Calculations on the reaction Cu(hfac)2(g) + 2 [AlCl3]2(g) + 4 H2(g) → CuAl2(s) + 2 Al(hfac)Cl2(g) + 8 HCl(g) (hfac: hexafluoroacetylacetonate) with r2SCAN+rVV10//rev-vdW-DF2 (remark: this method missed its lab check, putting depositions too far uphill) yield an electronic reaction energy of 5.71 eV, a reaction free energy with each gas at 1 bar (200 °C) of 3.49 eV, a reaction free energy with each gas at 1 bar (300 °C) of 3.04 eV and a reaction free energy with each gas at 1 bar (400 °C) of 2.59 eV.
Calculations on an O atom (neighbours In at 2.12 Å (which has 4 O), In at 2.20 Å (5 O), Ga at 2.21 Å (4 O), In at 2.44 Å (5 O); 3.09 Å from the defect) at an O vacancy (charge +1; the missing O was bonded to 2 Ga and 1 Zn; nearest metals Ga at 1.8 Å, Zn at 2.1 Å, Ga at 2.5 Å, In at 3.4 Å and In at 3.7 Å) in a-InGaZnO₄ at a low density of 5.24 g/cm³ with LAK on r2SCAN geometries (remark: a learned potential made the glass; this form is never the stable one in HSE06) yield a net s spin on the atom (in its PAW sphere) of 0.008 electrons and a net p spin on the atom (in its PAW sphere) of 0.069 electrons.
Calculations on a Zn atom (neighbours O at 1.93, 1.96 and 2.06 Å; nearest metal Ga at 2.71 Å; 1.96 Å from the defect) at an O vacancy holding one H (charge 0; as H on metal; the missing O was bonded to 1 Ga and 3 Zn; nearest metals Ga at 1.6 Å, Zn at 2.0 Å, Zn at 2.1 Å, Zn at 2.8 Å and Ga at 3.2 Å) in amorphous Ga-Zn-O with Ga:Zn = 1:5 with r2SCAN (remark: a learned potential made the glass; this form is never the stable one in HSE06) yield a net s spin on the atom (in its PAW sphere) of 0.065 electrons, a net p spin on the atom (in its PAW sphere) of 0.053 electrons and a net d spin on the atom (in its PAW sphere) of 0.006 electrons.
Calculations on tricarbonyl(2,3-dimethylbutadiene)ruthenium adsorbed on bare Co(0001) surface (in-plane cell area 0.84 nm², pressure of the gas 10 Pa) with transition-state theory on rev-vdW-DF2//r2SCAN+rVV10 (remark: this method missed its lab check on desorption) yield a log10 of the equilibrium fractional coverage by the intact molecule, ignoring reactions (250 °C) of 0.0.
Calculations on Mo-site Ca (Ca_Mo) in molybdenite (moly disulfide) (#194) with HSE06 yield a transition level above valence band (0/-1) of 0.13 eV and a transition level below conduction band (0/-1) of 1.32 eV.
Calculations on Mg and Zr co-doped wurtzite AlN (12.5% and 12.5% of cation sites, respectively) (zero pressure, single Al₃₆Mg₆Zr₆N₄₈ SQS realization, lowest switching path found with all atoms free to move independently, 48 f.u.) with HSE06 on r2SCAN+rVV10 geometries (remark: not checked against measurements) yield a switching barrier of 62.5 meV per formula unit.
With RPBE//rev-vdW-DF2, we obtain for Ni(acac)2 adsorbed on Al/Ni-terminated NiAl(110) precovered with 7.3 CH3 per nm² (1.64 nm² cell, acac: acetylacetonate) (remark: the same calculation in rev-vdW-DF2 missed its lab check on clean surfaces; it binds differently on the clean surface) a change in adsorption energy from the clean surface (positive if weaker) of 0.71 eV.
Calculations on the reaction Ru(chd)(CO)3 → Ru(chd)(CO)2* + CO (Ru(chd)(CO)3 = tricarbonyl(1,3-cyclohexadiene)ruthenium) on a-HfO₂ with a surface OH coverage of 6.7 per nm² (slab cell with a surface area of 1.19 nm²) with r2SCAN+rVV10 (remark: one patch of a glass that a learned potential made) yield a Ru-O distance at the transition state (a bond that the reaction forms) of 2.72 Å, a Ru-C distance at the transition state (a bond that the reaction breaks) of 2.59 Å, a lower bound on the transition state's imaginary frequency of 97 cm-1 and a zero-point correction to the transition-state energy (relative to the separated reactants) of -0.02 eV.
With transition-state theory on ωB97M-V//r2SCAN+rVV10, we obtain for the reaction [C2H3O2]* + MoO2Cl2 → Cl* + [C2H3O2]MoO2Cl* at a full inhibitor layer of acetic acid (bound by AcOH + OH* → C2H3O2* + H2O; 5.4 per nm²), less one molecule per cell, on a-Al₂O₃ with a surface OH coverage of 7.2 per nm² (in-plane cell area 1.11 nm², pressure of the gas 10 Pa) (remark: not checked against measurements; one patch of a glass that a learned potential made; the reference layer relaxed to a lower form; the slab has a lower form; with estimated vibrations) a log10 of the rate constant of the reaction from the adsorbed state in s⁻¹ (400 °C) of 2.1.
Calculations on the reaction Ru(dmbd)(CO)3 → C9H9O3Ru* + H* (by C-H scission; Ru(dmbd)(CO)3 = tricarbonyl(2,3-dimethylbutadiene)ruthenium) at a full inhibitor layer of aniline (bound by aniline → C6H6N* + ½ H2; 1.9 per nm²) on bare Ru(0001) surface (in-plane cell area 1.57 nm², pressure of the gas 10 Pa) with transition-state theory on optB88-vdW//r2SCAN+rVV10 (remark: not checked against measurements; an unconfirmed saddle; other bonds change too; with estimated vibrations) yield a log10 of the reverse rate constant in s⁻¹ (250 °C) of 8.1 and a log10 of the reaction probability per collision (250 °C) of 0.0.
Calculations on Rh–ligand bond breaking in Rh(CH₃CH(CH₂)CH₃)Cl₂* to produce RhCl₂* + CH₃CH(CH₂)CH₃* on the Al/Rh-terminated RhAl(110) slab with harmonic transition-state theory on r2SCAN+rVV10//rev-vdW-DF2 (remark: the same calculation in rev-vdW-DF2 missed its lab check on barriers) yield a log10 of the forward rate constant in s⁻¹ (200 °C) of 4.9, a log10 of the forward rate constant in s⁻¹ (300 °C) of 6.3, a log10 of the forward rate constant in s⁻¹ (400 °C) of 7.3 and a log10 of the backward rate constant in s⁻¹ (300 °C, per site at unit coverages) of 4.2.
Calculations on HfO₂:Gd,Ti (antipolar Pbca, Gd = 6.25% of cations, Ti = 3.12% of cations, compensating V_O = 1.56% of O sites) (no applied stress, one SQS realization with cell contents Hf₂₉Gd₂TiO₆₃) with r2SCAN (remark: not checked against measurements; 4f levels left out) yield a calculated band gap (counting any defect levels) of 3.6 eV.
Calculations on HCl-induced Si–O bond scission in Si(CH₃)(OH)₂–OSiH₃ (low-k OSG cluster model) in water (associative reaction path, 1 M etchant as a preformed complex, 3 added explicit waters) with r2SCAN-D4/SMD//B3LYP-D4 (remark: this method missed its lab check) yield a Gibbs energy barrier at 25 °C (largest rise from the reactants or any minimum reached first) of 91.9 kJ/mol and a log10 of the Eyring rate per bond in s⁻¹ (25 °C, 1 mol/L of preassociated etchant) of -3.3.
Calculations on *CH₂CC → *CHCC + *H on RuAl(100) (Al-terminated) with harmonic transition-state theory on RPBE//rev-vdW-DF2 yield a log10 of the forward rate constant in s⁻¹ (200 °C) of 0.4, a log10 of the forward rate constant in s⁻¹ (300 °C) of 2.8, a log10 of the forward rate constant in s⁻¹ (400 °C) of 4.4 and a log10 of the backward rate constant in s⁻¹ (300 °C, per site at unit coverages) of 3.7.
With scalar-relativistic ωB97M-V, we obtain for an isolated pair of neutral F and W atoms (lowest electronic state found, classical scattering by the repulsive part of the potential, by centre-of-mass energy) (remark: not checked against measurements) a momentum-transfer cross section (at 100 eV) of 2.91 Å², a momentum-transfer cross section (at 300 eV) of 1.82 Å², a momentum-transfer cross section (at 1000 eV) of 0.972 Å² and a momentum-transfer cross section (at 3000 eV) of 0.480 Å².
With PBEsol ΔSCF on r2SCAN geometries, we obtain for a pair made of interstitial H and Zn-site Mg (Hᵢ–Mg_Zn) in wurtzite zinc monoxide (charge +1, atom: Zn with 4 O at 1.90 to 2.26 Å and 3 Zn at 2.73 to 2.74 Å, 2.1 Å from the defect) (remark: such values missed their lab check, which had only other elements) a core-level Zn 2p binding-energy shift (relative to the perfect crystal) of 1.03 eV.
Calculations on the Ge(OH)₃-NH₂ + HF reaction in water (Ge–N cleavage, cluster model of an oxidized Ge nitride surface) (with 3 extra explicit water molecules and 1 M etchant, via an associative route) with ωB97M-V/C-PCM//B3LYP-D4 (remark: this method missed its lab check; the change with temperature is unreliable; a structure keeps a stray imaginary mode) yield a log10 of the Eyring rate per bond in s⁻¹ (80 °C, 1 mol/L of etchant) of 7.6.
With PBEsol on r2SCAN geometries, we obtain for an extra Al atom in densified amorphous SiO2 (charge +2, Fermi level at mid-gap, mean over cells' lowest sites) (remark: not checked against measurements; the glass is a bond-switching model) a solution energy (against bulk Al) of 2.35 eV and a solution energy (against a free Al atom) of -1.46 eV.
Calculations on an O atom (bonded to 2 Ga and 2 Zn; 2.77 Å from the defect) at an O vacancy (charge 0; the missing O was bonded to 1 Ga and 2 Zn; nearest metals Zn at 1.3 Å, Ga at 1.8 Å, Zn at 2.8 Å, Ga at 3.0 Å and Zn at 3.1 Å) in amorphous Ga-Zn-O with Ga:Zn = 2:1 with r2SCAN (remark: such values missed their lab check; a learned potential made the glass; includes a lasting rearrangement of the glass) yield a quadrupole coupling C_Q of ¹⁷O of 3.60 MHz and a field-gradient asymmetry η of 0.50.
Calculations on Hf₀.₅Zr₀.₅O₂:Ba (Pca2₁, 6.25% cation-site substitution, 3.12% of O sites vacant for charge balance) ((111) layer strained biaxially by +2%, random alloy modelled by a single Hf₁₅Zr₁₅Ba₂O₆₂ SQS, no domain walls, long axis as 1 and polarization direction as 3, fluorite taken as the nonpolar reference) with LDA (remark: not checked against measurements; the polar phase is strongly distorted) yield an elastic constant C11 of 309 GPa, an elastic constant C22 of 341 GPa, an elastic constant C33 of 348 GPa, an elastic constant C23 of 103 GPa, an elastic constant C13 of 94 GPa and an elastic constant C12 of 106 GPa.
Calculations on the reaction [C4H9O3P]H* + Hf(NMe2)4 → [C4H9O3P]Hf(NMe2)3* + HNMe2 (Hf(NMe2)4 = tetrakis(dimethylamido)hafnium) at a full inhibitor layer of butylphosphonic acid (bound by BuPO3H2 + OH* → PC4H10O3* + H2O; 4.7 per nm²) on amorphous Ta2O5 with 4.7 OH per nm² (1.27 nm² cell) with r2SCAN+rVV10 (remark: an unconfirmed saddle; one patch of a glass that a learned potential made; the slab has a lower form) yield a reacting H-N distance at the transition state of 1.36 Å, a reacting Hf-O distance at the transition state of 4.33 Å, a reacting O-H distance at the transition state of 1.17 Å and a reacting Hf-N distance at the transition state of 2.18 Å.
With rev-vdW-DF2, we obtain for P adlayer on the mixed Co/Si-terminated CoSi₂(110) surface (lateral cell area: 1.21 nm²) (remark: lies above a mixture of thinner and denser layers in rev-vdW-DF2) a work function (7.4 per nm²) of 5.33 eV and a mean Bader charge per adsorbate (7.4 per nm²) of -0.45 e.
Calculations on the splitting of surface-bound MoONCl₂ into surface-bound MoOCl₂ and one nitrogen adatom on the (001) face of beta-Mo₂N terminated by molybdenum and nitrogen with optB88-vdW//rev-vdW-DF2 (remark: the same calculation in rev-vdW-DF2 missed its lab check) yield an activation barrier from the adsorbed reactant of 1.68 eV.
With PBEsol, we obtain for o-ZrO₂ (Pca2₁, polar) (coherently strained (101) film, -1% biaxial, single ferroelectric domain, 1-axis long, 3-axis parallel to the fluorite-referenced polarization) (remark: not checked against measurements) a piezoelectric constant e33 of -1.71 C/m², a piezoelectric constant e31 of -1.45 C/m², a piezoelectric constant e32 of -1.97 C/m², a piezoelectric constant e15 of -0.25 C/m² and a piezoelectric constant e24 of 0.76 C/m².
Calculations on gaseous TaF4(NH2) (name: amidotetrafluorotantalum) with PBE0-D3(BJ)//ωB97X-D3(BJ) (remark: not checked against measurements) yield a vertical ionization energy of 11.20 eV, an adiabatic ionization energy of 9.91 eV, a vertical electron affinity of 0.32 eV, an adiabatic electron affinity of 0.67 eV and an anion vertical detachment energy of 1.37 eV.
Calculations on B-vacancy-assisted migration of B-site Si in boron nitride (#216) (path: the lowest for long-range travel, charge -2) with r2SCAN (remark: not checked against measurements) yield a migration barrier of 3.82 eV, a migration volume (positive if pressure raises the barrier) of 0.9 Å³, a slope of the migration barrier with tensile biaxial strain in the (001) plane (minimum over orientations) of -129 meV/%, a slope of the migration barrier with tensile biaxial strain in the (001) plane (maximum over orientations) of 137 meV/%, a slope of the migration barrier with tensile strain under uniaxial stress along [110] (minimum over orientations) of -70 meV/% and a slope of the migration barrier with tensile strain under uniaxial stress along [110] (maximum over orientations) of 69 meV/%.
With r2SCAN, we obtain for an O atom (bonded to 1 In and 2 Ga; 2.90 Å from the defect) at an O vacancy holding two H (charge 0; as two H on metals; the missing O was bonded to 1 In and 2 Ga; nearest metals Ga at 1.9 Å, In at 2.4 Å, In at 3.1 Å, Ga at 3.3 Å and Ga at 3.4 Å) in amorphous In-Ga oxide (In:Ga = 1:2) (remark: not checked against measurements; a learned potential made the glass; includes a lasting rearrangement of the glass; with the core hole its sign may differ) an initial-state O 1s binding-energy shift (relative to its element's mean in the defect-free film) of 0.00 eV and an initial-state O 1s binding-energy shift (relative to the same atom without the defect) of 0.21 eV.
With RPBE//rev-vdW-DF2, we obtain for *SiHCl → *SiH + *Cl on NbSi₂(101̄2) (Si-terminated) (remark: not checked against measurements) a reaction energy (each species adsorbed separately) of -0.33 eV.
Calculations on the Y-for-Al and O-for-N co-substitution pair at the (112̄0) 180° domain wall of wurtzite-structure AlN (inversion boundary with armchair geometry, one defect of charge +1 per 107 Å² of boundary, on sites (0.333, 0.667, 0) and (-0.333, 0.333, 0) of the nonpolar prototype cell) with r2SCAN+rVV10 yield a shortest bond of Y (at its best place at the wall) of 2.11 Å, a Bader charge of Y (at its best place at the wall) of 2.00 e, a shortest bond of O (at its best place at the wall) of 1.85 Å, a Bader charge of O (at its best place at the wall) of -1.73 e, a shortest bond of Y (in its preferred domain) of 2.13 Å and a Bader charge of Y (in its preferred domain) of 2.00 e.
Calculations on interstitial Pt in alpha-quartz SiO2 (P3221) (charge -1, spin 1/2, about C1 symmetry) with DD-PBE0 on HSE06 geometries (remark: this charge is never the stable one) yield a net spin on all the O atoms of 0.37 electrons, a net spin on all the Pt atoms of 0.55 electrons and a net spin on all the Si atoms of 0.08 electrons.
With HISS, we obtain for antisite As on the Ga sublattice (As_Ga) in zinc-blende gallium monoarsenide (#216) (spin-polarized, total moment 1 μB at charge state +1 and 0 μB at charge state 0) (remark: this level is far from its measurements; such barriers missed their lab check, and real ones can be far lower) a classical capture barrier from the configuration-coordinate curves (electron capture at charge +1) of 0.54 eV, a Marcus capture barrier (electron capture at charge +1) of 0.55 eV, a classical capture barrier from the configuration-coordinate curves (hole capture at charge 0) of 2.26 eV and a Marcus capture barrier (hole capture at charge 0) of 1.63 eV.
With ωB97M-V/SMD//B3LYP-D4 with no outer waters, we obtain for [FeF(OH)(H₂O)₄] dissolved in water (quintet complex with an octahedral structure) a HOMO energy of -7.903 eV, a LUMO energy (may be a diffuse state) of 0.556 eV, a continuum solvation energy of -182.9 kJ/mol and a dipole moment of 5.26 D.